1. NbPd (space group P4/mmm): DFT-PBEsol (remark: without LO-TO splitting) highest zone-center phonon 205 cm-1